Relaxed structures from a DFT study of Be on Si's site next to Cl on C's site in SiC (P63mc)

They can include metastable forms and reference structures, such as a clean host or a free molecule. Learned potentials proposed many of the starting structures, and made any amorphous part.

A periodic cell (BeC199ClSi199, charge +1), relaxed in r2SCAN:
400
Lattice="15.3893 0 0 -7.6947 13.3275 0 0 0 20.1545" pbc="T T T"
Si -1.533 2.692 0.042
Si 1.532 2.692 0.042
Si 4.613 2.672 0.005
Si 7.694 2.669 0.002
Si 10.776 2.672 0.005
Si -3.079 5.331 0.002
Si 0 5.333 0.006
Si 3.078 5.331 0.002
Si 6.155 5.331 0.001
Si 9.234 5.331 0.001
Si -1.537 7.993 0.001
Si 1.536 7.993 0.001
Si 7.694 7.994 0
Si -0.001 10.66 0
C 3.1 0.005 1.884
C 6.166 0.006 1.886
C 9.223 0.006 1.886
C 12.288 0.005 1.884
Cl -0.001 0.068 1.869
C -1.55 2.685 1.894
C 1.549 2.685 1.894
C 4.618 2.662 1.893
C 7.694 2.667 1.89
C 10.77 2.662 1.893
C -3.085 5.342 1.889
C 0 5.333 1.89
C 3.084 5.342 1.889
C 6.157 5.331 1.89
C 9.231 5.331 1.89
C -1.539 7.997 1.89
C 1.538 7.997 1.89
C 4.616 7.989 1.887
C 7.694 8.001 1.891
C 10.772 7.989 1.887
C 6.148 10.645 1.886
C 9.24 10.645 1.886
C -3.074 10.661 1.89
C -0.001 10.663 1.89
C 3.073 10.661 1.89
Si 3.049 1.813 2.531
Si 6.155 1.785 2.524
Si 9.233 1.785 2.524
Si 12.339 1.813 2.531
Si -1.547 4.434 2.514
Si 1.546 4.434 2.513
Si 4.614 4.443 2.521
Si 7.694 4.443 2.522
Si 10.774 4.443 2.521
Si -3.074 7.102 2.523
Si -0.001 7.101 2.522
Si 3.073 7.102 2.523
Si 6.155 7.102 2.524
Si 9.234 7.102 2.524
Si -4.588 9.738 2.527
Si 4.587 9.738 2.527
Si -1.532 9.767 2.523
Si 1.531 9.767 2.523
Si 7.694 9.759 2.543
Si -3.036 12.439 2.526
Si 0 12.439 2.524
Si 3.035 12.439 2.526
Si -5.885 12.291 2.632
Si 5.884 12.291 2.632
Be 0 2.176 2.663
C -0.001 1.792 4.433
C 3.077 1.779 4.424
C 6.156 1.778 4.418
C 9.233 1.778 4.418
C 12.311 1.779 4.424
C -1.541 4.444 4.416
C 1.54 4.444 4.416
C 4.616 4.443 4.416
C 7.694 4.443 4.417
C 10.772 4.443 4.417
C -3.078 7.107 4.417
C -0.001 7.108 4.416
C 3.077 7.107 4.417
C 6.155 7.107 4.418
C 9.233 7.108 4.418
C -4.616 9.77 4.419
C -1.539 9.773 4.417
C 1.538 9.773 4.417
C 4.615 9.77 4.419
C 7.694 9.773 4.427
C -6.142 12.429 4.433
C -3.074 12.44 4.418
C 0 12.439 4.417
C 3.073 12.44 4.418
C 6.141 12.429 4.433
Si 6.161 0.005 5.045
Si 9.227 0.005 5.045
Si -0.001 0.052 5.027
Si -1.52 2.66 5.039
Si 1.519 2.66 5.039
Si 4.615 2.668 5.043
Si 7.694 2.667 5.042
Si 10.773 2.669 5.043
Si -3.073 5.327 5.041
Si 0 5.327 5.036
Si 3.072 5.327 5.041
Si 6.154 5.327 5.042
Si 9.234 5.327 5.042
Si -1.537 7.993 5.042
Si 1.536 7.993 5.041
Si 4.613 7.987 5.046
Si 7.694 7.985 5.048
Si 10.776 7.987 5.046
Si -3.072 10.66 5.046
Si -0.001 10.662 5.043
Si 3.071 10.66 5.046
Si 3.1 0.02 5.061
Si 12.289 0.021 5.061
Si 6.152 10.641 5.068
Si 9.236 10.641 5.068
C 3.079 0 6.937
C 6.156 0.001 6.931
C 9.232 0.001 6.931
C 12.309 0 6.937
C 1.544 2.67 6.937
C 4.617 2.667 6.931
C 7.694 2.666 6.93
C 10.771 2.667 6.931
C 13.844 2.67 6.937
C -3.079 5.331 6.93
C -0.001 5.331 6.928
C 3.078 5.332 6.93
C 6.155 5.331 6.93
C 9.233 5.331 6.93
C -4.617 7.996 6.931
C -1.539 7.996 6.929
C 1.538 7.996 6.929
C 4.616 7.996 6.931
C 7.694 7.995 6.932
C -6.155 10.659 6.939
C -3.078 10.662 6.931
C -0.001 10.662 6.929
C 3.077 10.662 6.93
C 6.154 10.659 6.939
C 7.694 13.321 6.918
Si 1.536 0.896 7.559
Si 4.62 0.893 7.565
Si 7.694 0.891 7.562
Si 10.769 0.893 7.565
Si 13.852 0.896 7.559
Si -0.001 3.554 7.56
Si 3.077 3.555 7.563
Si 6.155 3.554 7.561
Si 9.233 3.554 7.561
Si 12.312 3.555 7.563
Si -1.538 6.217 7.559
Si 1.537 6.217 7.559
Si 4.615 6.217 7.561
Si 7.694 6.216 7.562
Si 10.773 6.217 7.561
Si -3.077 8.883 7.562
Si -0.001 8.884 7.56
Si 3.075 8.883 7.561
Si 6.154 8.879 7.567
Si 9.234 8.879 7.567
Si -4.613 11.551 7.566
Si -1.538 11.551 7.562
Si 1.537 11.551 7.562
Si 4.612 11.551 7.566
Si 7.694 11.553 7.564
C 1.537 0.888 9.454
C 4.617 0.889 9.457
C 7.694 0.889 9.456
C 10.771 0.889 9.458
C 13.851 0.888 9.454
C -0.001 3.555 9.457
C 3.079 3.555 9.459
C 6.156 3.555 9.456
C 9.232 3.555 9.456
C 12.309 3.555 9.459
C -1.54 6.22 9.455
C 1.539 6.22 9.455
C 4.617 6.22 9.456
C 7.694 6.219 9.456
C 10.771 6.22 9.456
C -3.078 8.885 9.455
C -0.001 8.885 9.455
C 3.077 8.885 9.455
C 6.155 8.884 9.458
C 9.233 8.884 9.458
C -4.617 11.55 9.457
C -1.539 11.551 9.455
C 1.538 11.551 9.455
C 4.616 11.55 9.457
C 7.694 11.55 9.456
Si -0.001 0.001 10.077
Si 3.077 0.001 10.077
Si 6.156 0.001 10.078
Si 9.232 0.001 10.078
Si 12.311 0.001 10.077
Si -1.539 2.668 10.076
Si 1.538 2.668 10.076
Si 4.617 2.668 10.079
Si 7.694 2.667 10.079
Si 10.771 2.668 10.079
Si -3.078 5.332 10.078
Si -0.001 5.332 10.077
Si 3.077 5.332 10.078
Si 6.155 5.331 10.079
Si 9.233 5.331 10.079
Si -4.616 7.995 10.079
Si -1.539 7.996 10.077
Si 1.538 7.996 10.077
Si 4.615 7.995 10.079
Si 7.694 7.995 10.08
Si -6.156 10.662 10.079
Si -3.077 10.661 10.078
Si -0.001 10.662 10.078
Si 3.076 10.661 10.078
Si 6.155 10.662 10.078
C -0.001 0 11.967
C 3.077 0 11.967
C 6.156 0.001 11.967
C 9.232 0.001 11.967
C 12.311 0 11.967
C -1.54 2.666 11.967
C 1.538 2.666 11.967
C 4.617 2.666 11.968
C 7.694 2.666 11.968
C 10.771 2.666 11.968
C -3.079 5.332 11.967
C -0.001 5.332 11.966
C 3.078 5.332 11.967
C 6.155 5.331 11.968
C 9.233 5.331 11.968
C -4.617 7.996 11.967
C -1.539 7.997 11.967
C 1.538 7.997 11.967
C 4.616 7.996 11.967
C 7.694 7.996 11.968
C -6.156 10.662 11.968
C -3.077 10.662 11.966
C -0.001 10.662 11.967
C 3.076 10.662 11.966
C 6.155 10.662 11.968
Si -0.001 1.778 12.593
Si 3.078 1.779 12.594
Si 6.156 1.778 12.597
Si 9.232 1.778 12.597
Si 12.31 1.779 12.594
Si -1.539 4.445 12.594
Si 1.538 4.445 12.594
Si 4.616 4.444 12.597
Si 7.694 4.443 12.597
Si 10.772 4.444 12.597
Si -3.078 7.108 12.596
Si -0.001 7.108 12.596
Si 3.076 7.108 12.596
Si 6.155 7.108 12.596
Si 9.233 7.108 12.596
Si -4.615 9.773 12.593
Si -1.539 9.773 12.595
Si 1.537 9.773 12.595
Si 4.614 9.773 12.593
Si 7.694 9.772 12.593
Si -6.156 12.44 12.593
Si -3.077 12.439 12.593
Si -0.001 12.439 12.596
Si 3.076 12.439 12.593
Si 6.155 12.44 12.593
C -0.001 1.778 14.493
C 3.078 1.779 14.49
C 6.156 1.777 14.493
C 9.233 1.778 14.493
C 12.31 1.779 14.49
C -1.539 4.446 14.489
C 1.538 4.446 14.489
C 4.616 4.444 14.493
C 7.694 4.443 14.493
C 10.772 4.444 14.493
C -3.078 7.109 14.493
C -0.001 7.109 14.493
C 3.077 7.109 14.492
C 6.155 7.108 14.493
C 9.233 7.108 14.493
C -4.615 9.773 14.489
C -1.539 9.774 14.492
C 1.537 9.774 14.492
C 4.613 9.773 14.489
C 7.694 9.773 14.49
C -6.156 12.44 14.494
C -3.076 12.438 14.489
C -0.001 12.439 14.493
C 3.075 12.438 14.489
C 6.155 12.44 14.494
Si -0.001 0.002 15.105
Si 3.084 0.001 15.102
Si 6.157 0.001 15.113
Si 9.231 0.001 15.112
Si 12.305 0.001 15.102
Si -1.542 2.673 15.105
Si 1.54 2.673 15.105
Si 4.618 2.667 15.113
Si 7.694 2.667 15.115
Si 10.77 2.667 15.113
Si -3.079 5.333 15.114
Si -0.001 5.333 15.114
Si 3.078 5.333 15.114
Si 6.155 5.331 15.115
Si 9.233 5.331 15.115
Si -4.616 7.995 15.112
Si -1.539 7.997 15.114
Si 1.538 7.997 15.114
Si 4.615 7.995 15.112
Si 7.694 7.995 15.112
Si -6.152 10.658 15.101
Si -3.076 10.661 15.11
Si -0.001 10.662 15.113
Si 3.075 10.661 15.11
Si 6.151 10.658 15.101
C 0 0.002 17.023
C 3.087 -0.001 16.994
C 6.157 0 17.004
C 9.231 0 17.004
C 12.301 -0.001 16.994
C -1.542 2.677 16.994
C 1.541 2.677 16.994
C 4.617 2.667 17.004
C 7.694 2.667 17.005
C 10.771 2.667 17.004
C -3.079 5.334 17.003
C -0.001 5.332 17.004
C 3.077 5.334 17.003
C 6.155 5.332 17.005
C 9.233 5.332 17.005
C -4.616 7.996 17.004
C -1.539 7.997 17.005
C 1.538 7.997 17.005
C 4.615 7.996 17.004
C 7.694 7.996 17.005
C -6.149 10.656 16.994
C -3.077 10.662 17.003
C -0.001 10.662 17.005
C 3.075 10.662 17.003
C 6.148 10.656 16.994
Si 1.571 0.912 17.591
Si 4.624 0.893 17.631
Si 7.694 0.891 17.633
Si 10.764 0.893 17.631
Si 13.818 0.912 17.591
Si 0 3.56 17.638
Si 3.082 3.561 17.637
Si 6.156 3.555 17.636
Si 9.232 3.555 17.636
Si 12.306 3.561 17.637
Si -1.539 6.22 17.636
Si 1.538 6.22 17.636
Si 4.616 6.218 17.634
Si 7.694 6.217 17.635
Si 10.772 6.218 17.634
Si -3.076 8.883 17.633
Si -0.001 8.885 17.635
Si 3.075 8.883 17.633
Si 6.153 8.877 17.629
Si 9.236 8.877 17.629
Si -4.611 11.549 17.623
Si 4.61 11.549 17.623
Si 7.694 11.517 17.584
Si -1.537 11.551 17.633
Si 1.536 11.551 17.633
C 1.562 0.904 19.504
C 4.616 0.89 19.531
C 7.694 0.891 19.529
C 10.772 0.89 19.531
C 13.827 0.904 19.504
C 0 3.556 19.53
C 3.076 3.554 19.527
C 6.155 3.554 19.532
C 9.234 3.554 19.532
C 12.312 3.554 19.527
C -1.54 6.22 19.531
C 1.539 6.22 19.531
C 4.618 6.22 19.529
C 7.694 6.222 19.532
C 10.771 6.22 19.529
C -3.078 8.885 19.531
C 0 8.886 19.532
C 3.077 8.885 19.531
C 6.155 8.887 19.531
C 9.233 8.887 19.531
C -4.613 11.549 19.525
C 4.612 11.549 19.525
C 7.694 11.526 19.503
C -1.538 11.552 19.531
C 1.537 11.552 19.531
Si 0 0.007 19.729
Si -6.137 10.655 20.137
Si 6.136 10.655 20.137
Si -4.603 13.32 20.14
Si 4.602 13.32 20.14
Si 6.159 0.002 20.151
Si 9.229 0.002 20.151
Si -4.613 7.991 20.151
Si 4.612 7.991 20.151
Si -3.069 10.657 20.151
Si 3.068 10.657 20.151

A periodic cell (BeC199ClSi199, net moment 1 μB), relaxed in r2SCAN:
400
Lattice="15.3893 0 0 -7.6947 13.3275 0 0 0 20.1545" pbc="T T T"
Si 6.156 0 -0.001
Si 9.234 0 -0.001
Si 7.695 2.666 -0.001
Si 6.156 5.332 -0.001
Si 9.233 5.331 -0.001
Si -4.618 7.997 -0.001
Si 4.617 7.997 -0.001
Si 7.694 7.997 0
Si -3.079 10.662 -0.001
Si 0 10.662 -0.001
Si 3.078 10.662 0
Si 6.155 10.662 0
Si 9.232 10.661 -0.001
C 6.155 0 1.888
C 9.233 0 1.888
C 1.54 2.664 1.885
C 4.618 2.666 1.886
C 7.694 2.666 1.889
C 10.77 2.666 1.886
C 13.848 2.664 1.885
C -0.001 5.332 1.885
C 3.079 5.332 1.886
C 6.156 5.331 1.889
C 9.233 5.331 1.889
C 12.309 5.332 1.886
C -4.618 7.997 1.889
C -1.541 7.997 1.887
C 1.54 7.998 1.887
C 4.617 7.997 1.89
C 7.694 7.996 1.89
C -6.156 10.661 1.89
C -3.079 10.662 1.889
C 0 10.662 1.889
C 3.078 10.662 1.889
C 6.155 10.661 1.89
C -4.617 13.325 1.887
C 4.616 13.325 1.887
C 7.694 13.325 1.886
Si -0.002 1.773 2.507
Si 3.082 1.774 2.507
Si 6.157 1.776 2.517
Si 9.232 1.776 2.518
Si 12.306 1.774 2.51
Si -1.543 4.443 2.507
Si 1.54 4.444 2.505
Si 4.618 4.443 2.515
Si 7.695 4.443 2.519
Si 10.771 4.442 2.518
Si -3.08 7.108 2.518
Si -0.001 7.113 2.509
Si 3.078 7.109 2.517
Si 6.156 7.108 2.52
Si 9.233 7.108 2.52
Si -4.618 9.773 2.52
Si -1.54 9.774 2.517
Si 1.539 9.775 2.518
Si 4.616 9.774 2.52
Si 7.694 9.773 2.52
Si -6.157 12.437 2.518
Si -3.077 12.438 2.517
Si 0 12.44 2.518
Si 3.077 12.438 2.519
Si 6.154 12.438 2.519
C -0.001 1.774 4.404
C 3.086 1.771 4.405
C 6.157 1.776 4.413
C 9.232 1.776 4.413
C 12.301 1.771 4.403
C -1.542 4.442 4.404
C 1.54 4.443 4.405
C 4.618 4.441 4.413
C 7.694 4.442 4.415
C 10.771 4.441 4.413
C -3.079 7.107 4.413
C -0.001 7.117 4.405
C 3.077 7.108 4.414
C 6.155 7.108 4.416
C 9.233 7.108 4.416
C -4.617 9.773 4.415
C -1.539 9.775 4.413
C 1.538 9.775 4.413
C 4.616 9.774 4.416
C 7.694 9.773 4.416
C -6.156 12.439 4.415
C -3.077 12.438 4.414
C 0 12.44 4.412
C 3.076 12.438 4.413
C 6.155 12.439 4.415
Si 6.157 -0.001 5.037
Si 9.233 0 5.039
Si 1.551 2.655 4.991
Si 4.623 2.665 5.032
Si 7.696 2.665 5.038
Si 10.768 2.665 5.04
Si 13.831 2.655 5.002
Si -0.003 5.346 4.995
Si 3.083 5.332 5.03
Si 6.158 5.332 5.038
Si 9.234 5.331 5.04
Si 12.306 5.33 5.038
Si -4.618 7.996 5.041
Si -1.544 8.001 5.035
Si 1.541 8.002 5.035
Si 4.618 7.998 5.04
Si 7.695 7.996 5.04
Si -3.078 10.661 5.037
Si 0 10.664 5.036
Si 3.077 10.663 5.039
Si 6.155 10.662 5.041
Si 9.233 10.66 5.04
Si -4.615 13.321 5.033
Si 4.613 13.324 5.041
Si 7.692 13.324 5.04
C -0.001 0.001 6.93
C 3.08 -0.001 6.925
C 6.156 0 6.926
C 9.232 0 6.926
C 12.309 0.001 6.923
C 1.551 2.657 6.904
C 4.617 2.663 6.925
C 7.694 2.664 6.926
C 10.772 2.662 6.923
C 13.834 2.655 6.899
C -0.001 5.342 6.907
C 3.08 5.329 6.925
C 6.156 5.33 6.928
C 9.234 5.33 6.928
C 12.31 5.327 6.924
C -4.616 7.996 6.929
C -1.538 7.997 6.924
C 1.537 7.996 6.924
C 4.615 7.997 6.929
C 7.694 7.996 6.929
C -6.156 10.661 6.928
C -3.077 10.662 6.926
C 0 10.665 6.922
C 3.076 10.662 6.926
C 6.155 10.663 6.929
Si -0.011 3.546 7.251
Si 1.538 0.87 7.548
Si 3.089 3.556 7.545
Si 1.549 6.226 7.55
Si 4.621 0.884 7.557
Si 7.697 0.888 7.56
Si 10.772 0.888 7.563
Si 13.842 0.878 7.597
Si 6.161 3.554 7.556
Si 9.236 3.551 7.563
Si 12.299 3.553 7.596
Si -1.558 6.224 7.552
Si 4.622 6.222 7.56
Si 7.697 6.219 7.56
Si 10.772 6.218 7.566
Si -3.08 8.886 7.563
Si -0.002 8.893 7.556
Si 3.077 8.889 7.564
Si 6.156 8.886 7.561
Si 9.234 8.883 7.562
Si -4.616 11.544 7.557
Si 7.693 11.548 7.566
Si -1.538 11.55 7.559
Si 1.539 11.552 7.56
Si 4.614 11.552 7.564
C -1.584 6.242 9.435
C 1.581 6.238 9.435
C -0.002 8.907 9.445
C 1.551 0.861 9.451
C 4.621 0.884 9.455
C 7.695 0.888 9.455
C 10.769 0.887 9.454
C 13.836 0.862 9.453
Cl -0.051 3.52 9.469
C 12.288 3.55 9.452
C 3.097 3.551 9.451
C 6.161 3.556 9.452
C 9.222 3.553 9.455
C 4.618 6.217 9.455
C 7.694 6.22 9.455
C 10.772 6.223 9.457
C -3.083 8.896 9.456
C 3.078 8.893 9.457
C 6.155 8.883 9.455
C 9.233 8.883 9.455
C -4.615 11.54 9.452
C 4.609 11.541 9.455
C 7.699 11.548 9.457
C -1.541 11.553 9.454
C 1.539 11.554 9.455
Si 9.24 0.003 10.079
Si 12.322 -0.001 10.071
Si 15.343 0.006 10.082
Si 4.656 2.656 10.085
Si 7.701 2.665 10.079
Si 10.782 2.675 10.07
Si 3.087 5.339 10.089
Si 6.161 5.335 10.08
Si 9.236 5.33 10.077
Si 12.301 5.288 10.078
Si -4.616 7.994 10.08
Si -1.537 8.021 10.094
Si 1.53 8.025 10.097
Si 4.615 8.002 10.08
Si 7.695 7.996 10.078
Si -3.077 10.661 10.08
Si 0.002 10.673 10.079
Si 3.079 10.666 10.08
Si 6.152 10.663 10.077
Si 9.229 10.657 10.08
Si -4.595 13.294 10.084
Si -1.53 13.324 10.081
Si 1.787 2.511 10.183
Be 13.521 2.47 10.214
Si -0.005 5.884 10.284
C 6.157 0 11.97
C 9.233 0.001 11.969
C 1.548 2.656 11.986
C 4.622 2.663 11.971
C 7.695 2.665 11.968
C 10.769 2.664 11.969
C 13.836 2.654 11.986
C -3.077 5.331 11.968
C -0.001 5.321 12.025
C 3.078 5.332 11.97
C 6.156 5.33 11.968
C 9.233 5.331 11.967
C -1.556 8.012 11.983
C 1.554 8.012 11.985
C 4.619 7.997 11.968
C 7.695 7.996 11.967
C 10.77 7.997 11.969
C -6.155 10.661 11.968
C -3.079 10.666 11.969
C -0.001 10.664 11.97
C 3.078 10.667 11.97
C 6.155 10.661 11.967
C -4.613 13.323 11.971
C 4.613 13.325 11.969
C 7.694 13.324 11.969
Si -0.045 1.776 12.588
Si 3.099 1.761 12.625
Si 6.165 1.775 12.603
Si 9.24 1.779 12.597
Si 12.322 1.782 12.6
Si -1.556 4.402 12.59
Si 1.544 4.446 12.609
Si 4.622 4.444 12.602
Si 7.698 4.442 12.598
Si 10.775 4.438 12.596
Si -3.082 7.106 12.601
Si -0.003 7.135 12.6
Si 3.082 7.119 12.606
Si 6.158 7.11 12.597
Si 9.234 7.107 12.596
Si -4.617 9.771 12.599
Si -1.544 9.78 12.606
Si 1.545 9.784 12.607
Si 4.615 9.776 12.597
Si 7.693 9.774 12.597
Si -6.162 12.437 12.598
Si -3.073 12.435 12.603
Si 0.004 12.44 12.6
Si 3.082 12.444 12.597
Si 6.149 12.44 12.597
C 0.004 1.776 14.493
C 3.081 1.775 14.505
C 6.156 1.777 14.497
C 9.232 1.777 14.495
C 12.304 1.773 14.504
C -1.541 4.446 14.497
C 1.541 4.441 14.496
C 4.617 4.442 14.495
C 7.695 4.443 14.494
C 10.772 4.442 14.495
C -3.079 7.108 14.497
C -0.001 7.119 14.502
C 3.078 7.108 14.499
C 6.156 7.108 14.493
C 9.233 7.108 14.493
C -4.616 9.774 14.495
C -1.539 9.779 14.5
C 1.538 9.779 14.5
C 4.616 9.774 14.494
C 7.694 9.774 14.493
C -6.155 12.438 14.494
C -3.077 12.44 14.497
C 0 12.441 14.496
C 3.077 12.439 14.495
C 6.155 12.439 14.495
Si -0.001 0.002 15.115
Si 6.157 0 15.119
Si 9.235 0.001 15.116
Si 12.309 0.002 15.118
Si 1.534 2.663 15.119
Si 4.621 2.667 15.122
Si 7.697 2.666 15.117
Si 10.773 2.664 15.117
Si 13.847 2.666 15.11
Si -3.077 5.33 15.116
Si -0.007 5.335 15.112
Si 3.078 5.332 15.12
Si 6.158 5.332 15.116
Si 9.236 5.331 15.115
Si -4.617 7.996 15.116
Si -1.541 7.999 15.119
Si 1.537 8.001 15.12
Si 4.617 7.998 15.117
Si 7.695 7.997 15.115
Si -6.156 10.661 15.116
Si -3.079 10.662 15.119
Si 0 10.665 15.121
Si 3.078 10.665 15.118
Si 6.155 10.664 15.115
Si -4.617 13.322 15.121
C 0 -0.001 17.006
C 3.077 -0.001 17.008
C 6.155 0 17.008
C 9.233 0 17.007
C -1.539 2.665 17.005
C 1.539 2.666 17.007
C 4.617 2.666 17.008
C 7.694 2.666 17.007
C 10.77 2.666 17.008
C -3.079 5.332 17.008
C 0.001 5.332 17.005
C 3.078 5.331 17.008
C 6.156 5.332 17.006
C 9.233 5.332 17.006
C -4.618 7.997 17.007
C -1.541 7.998 17.009
C 1.54 7.998 17.009
C 4.617 7.997 17.007
C 7.694 7.997 17.006
C -6.156 10.662 17.006
C -3.079 10.663 17.008
C 0 10.663 17.01
C 3.078 10.663 17.008
C 6.155 10.662 17.006
C 4.616 13.326 17.009
Si 1.537 0.888 17.635
Si 4.617 0.888 17.636
Si 7.695 0.889 17.636
Si 10.773 0.889 17.635
Si 13.849 0.889 17.633
Si -0.002 3.555 17.632
Si 3.077 3.554 17.635
Si 6.157 3.555 17.636
Si 9.234 3.555 17.636
Si 12.311 3.554 17.633
Si -1.54 6.22 17.634
Si 1.538 6.221 17.634
Si 4.617 6.221 17.635
Si 7.695 6.22 17.635
Si 10.772 6.22 17.635
Si -3.08 8.885 17.637
Si -0.001 8.886 17.636
Si 3.079 8.886 17.637
Si 6.156 8.886 17.636
Si 9.233 8.885 17.635
Si -4.618 11.549 17.637
Si -1.539 11.551 17.637
Si 1.539 11.551 17.637
Si 4.617 11.551 17.636
Si 7.694 11.55 17.635
C 1.538 0.888 19.531
C 4.616 0.888 19.531
C 7.694 0.889 19.532
C 10.772 0.888 19.532
C 13.85 0.888 19.53
C 0 3.554 19.53
C 3.078 3.554 19.531
C 6.156 3.555 19.531
C 9.232 3.555 19.532
C 12.31 3.554 19.53
C -1.54 6.22 19.53
C 1.539 6.22 19.531
C 4.617 6.22 19.531
C 7.694 6.22 19.532
C 10.771 6.22 19.531
C -3.08 8.885 19.532
C 0 8.885 19.532
C 3.079 8.885 19.532
C 6.156 8.885 19.532
C 9.233 8.885 19.532
C -4.618 11.55 19.532
C 4.617 11.549 19.532
C 7.694 11.549 19.531
C -1.54 11.551 19.533
C 1.539 11.551 19.533
Si 1.538 2.665 20.148
Si 13.849 2.665 20.148
Si -0.001 5.332 20.148
Si 3.077 -0.001 20.151
Si 12.311 -0.001 20.152
Si 4.618 2.666 20.151
Si 10.771 2.666 20.151
Si 3.079 5.332 20.15
Si 12.31 5.331 20.15
Si -1.54 7.997 20.151
Si 1.539 7.998 20.151
Si 7.693 13.326 20.151
